First-principles data

We ran HISS on Cs2VI3F (Immm, #71) (+3% uniaxial strain along [010]) and found that its volume is 37.9 Å3/atom.
When MoPt8 (I4/mmm, #139) is calculated with EAM (force field) (remark: without LO-TO splitting), the highest Γ-point phonon frequency is 170 cm-1.